Relaxed structures from a DFT study of Pd on C's site in C (Fd-3m)

They can include metastable forms and reference structures, such as a clean host or a free molecule. Learned potentials proposed many of the starting structures, and made any amorphous part.

A periodic cell (C215Pd, charge -2, net moment 2 μB), relaxed in HSE06:
216
Lattice="0 0 10.6793 0 -10.6793 0 10.6793 0 0" pbc="T T T"
C 1.981 -4.712 0.2
C 4.164 -6.843 0.285
C 0.442 -10.237 0.443
C 4.006 -10.238 0.443
C 7.571 -10.242 0.445
C 2.227 -8.457 0.445
C 5.817 -8.487 0.449
C 9.34 -8.46 0.442
C 0.435 -6.674 0.437
C 7.567 -6.678 0.444
C 5.791 -4.898 0.45
C 9.339 -4.894 0.44
C 0.403 -3.078 0.443
C 4 -3.121 0.449
C 7.568 -3.111 0.445
C 2.223 -1.335 0.442
C 5.788 -1.334 0.445
C 9.334 -1.325 0.444
C 6.692 -9.362 1.332
C 10.218 -9.362 1.336
C 3.115 -9.346 1.334
C 4.927 -7.595 1.314
C 8.455 -7.568 1.334
C 6.679 -5.787 1.338
C 10.231 -5.787 1.33
Pd 3.115 -5.677 1.333
C 1.288 -3.975 1.296
C 8.455 -4.004 1.334
C 3.115 -2.23 1.334
C 6.697 -2.204 1.339
C 10.212 -2.204 1.328
C 1.334 -0.447 1.333
C 4.896 -0.447 1.335
C 8.455 -0.443 1.334
C 1.303 -7.595 1.354
C 4.942 -3.976 1.371
C 2.225 -10.238 2.224
C 5.789 -10.237 2.225
C 9.339 -10.242 2.223
C 0.414 -8.487 2.219
C 4.004 -8.457 2.222
C 7.569 -8.46 2.226
C 5.795 -6.674 2.231
C 9.343 -6.678 2.224
C 0.439 -4.898 2.218
C 7.571 -4.894 2.228
C 2.231 -3.121 2.218
C 5.827 -3.078 2.225
C 9.342 -3.111 2.223
C 0.443 -1.334 2.222
C 4.007 -1.335 2.226
C 7.576 -1.325 2.224
C 2.066 -6.843 2.383
C 4.248 -4.713 2.467
C 1.331 -9.357 3.118
C 4.894 -9.344 3.113
C 8.455 -9.348 3.116
C 3.095 -7.595 3.146
C 6.68 -7.565 3.115
C 10.224 -7.572 3.118
C 1.305 -5.81 3.144
C 8.457 -5.786 3.116
C 6.695 -4 3.127
C 10.234 -4.008 3.11
C 1.34 -2.229 3.109
C 4.904 -2.213 3.123
C 8.459 -2.222 3.116
C 3.116 -0.447 3.115
C 6.679 -0.443 3.117
C 10.234 -0.448 3.114
C 4.959 -5.761 3.177
C 3.152 -3.976 3.16
C 0.444 -10.24 4.005
C 4.006 -10.237 4.007
C 7.566 -10.234 4.005
C 2.23 -8.487 4.035
C 5.786 -8.454 4.004
C 9.342 -8.459 4.006
C 0.415 -6.674 4.034
C 4.012 -6.674 4.014
C 7.573 -6.677 4.011
C 2.231 -4.898 4.01
C 9.344 -4.895 4.007
C 0.449 -3.118 4
C 4.006 -3.078 4.046
C 7.575 -3.112 4.009
C 2.227 -1.334 4.006
C 5.79 -1.329 4.008
C 9.348 -1.336 4.004
C 5.841 -4.903 4.06
C 3.113 -9.362 4.91
C 6.675 -9.345 4.894
C 10.234 -9.348 4.894
C 1.331 -7.572 4.904
C 4.896 -7.565 4.899
C 8.456 -7.568 4.896
C 3.119 -5.787 4.897
C 6.707 -5.783 4.926
C 10.219 -5.789 4.909
C 1.339 -4.008 4.894
C 4.908 -4 4.914
C 8.46 -4.003 4.898
C 3.121 -2.204 4.916
C 6.678 -2.224 4.897
C 10.237 -2.226 4.891
C 1.335 -0.448 4.894
C 4.898 -0.443 4.897
C 8.456 -0.446 4.894
C 2.226 -10.242 5.79
C 5.786 -10.234 5.784
C 9.345 -10.236 5.784
C 0.443 -8.459 5.787
C 4.007 -8.46 5.788
C 7.565 -8.456 5.784
C 2.225 -6.678 5.785
C 5.793 -6.677 5.791
C 9.338 -6.675 5.79
C 0.442 -4.895 5.784
C 4.009 -4.894 5.789
C 7.579 -4.897 5.798
C 2.226 -3.111 5.786
C 5.79 -3.112 5.793
C 9.347 -3.114 5.782
C 0.445 -1.336 5.781
C 4.005 -1.325 5.794
C 7.566 -1.335 5.785
C 1.333 -9.348 6.673
C 4.897 -9.348 6.674
C 8.455 -9.346 6.673
C 3.115 -7.568 6.673
C 6.678 -7.568 6.674
C 10.232 -7.568 6.672
C 1.333 -5.786 6.671
C 4.897 -5.786 6.676
C 8.455 -5.785 6.673
C 3.115 -4.004 6.673
C 6.679 -4.003 6.678
C 10.231 -4.003 6.669
C 1.333 -2.222 6.669
C 4.897 -2.222 6.677
C 8.455 -2.225 6.673
C 3.115 -0.443 6.673
C 6.676 -0.446 6.675
C 10.234 -0.446 6.672
C 9.331 -4.897 7.549
C 0.444 -10.234 7.563
C 4.004 -10.242 7.557
C 7.565 -10.236 7.563
C 2.223 -8.46 7.559
C 5.788 -8.459 7.56
C 9.345 -8.456 7.563
C 0.438 -6.677 7.556
C 4.005 -6.678 7.561
C 7.572 -6.675 7.557
C 2.221 -4.894 7.558
C 5.788 -4.895 7.563
C 0.44 -3.111 7.554
C 4.004 -3.111 7.561
C 7.563 -3.114 7.565
C 2.225 -1.325 7.553
C 5.785 -1.336 7.566
C 9.343 -1.335 7.562
C 3.117 -9.362 8.437
C 1.334 -7.565 8.448
C 4.9 -7.572 8.443
C 3.111 -5.787 8.45
C 6.691 -5.789 8.438
C 10.202 -5.783 8.421
C 1.322 -4 8.433
C 8.45 -4.003 8.449
C 3.11 -2.204 8.431
C 1.332 -0.443 8.45
C 6.675 -9.348 8.453
C 10.234 -9.345 8.453
C 8.454 -7.568 8.451
C 4.892 -4.008 8.453
C 6.673 -2.226 8.456
C 10.231 -2.224 8.45
C 4.896 -0.448 8.453
C 8.454 -0.446 8.453
C 2.224 -10.237 9.34
C 5.787 -10.24 9.342
C 9.344 -10.234 9.342
C 0.445 -8.454 9.343
C 4 -8.487 9.312
C 7.568 -8.459 9.341
C 2.218 -6.674 9.333
C 5.816 -6.674 9.313
C 9.337 -6.677 9.336
C 0.389 -4.903 9.287
C 3.999 -4.898 9.337
C 7.566 -4.895 9.34
C 2.224 -3.078 9.301
C 5.782 -3.118 9.347
C 9.335 -3.111 9.338
C 0.441 -1.329 9.339
C 4.004 -1.334 9.34
C 7.562 -1.336 9.343
C 4.9 -9.357 10.229
C 1.336 -9.344 10.234
C 8.455 -9.348 10.231
C 3.135 -7.595 10.201
C 6.686 -7.572 10.229
C 10.23 -7.565 10.232
C 1.271 -5.761 10.169
C 4.926 -5.81 10.203
C 8.452 -5.786 10.231
C 3.078 -3.975 10.186
C 6.675 -4.008 10.237
C 10.214 -4 10.22
C 1.326 -2.213 10.224
C 4.891 -2.229 10.238
C 8.451 -2.222 10.231
C 3.114 -0.447 10.232
C 6.675 -0.448 10.233
C 10.231 -0.443 10.23
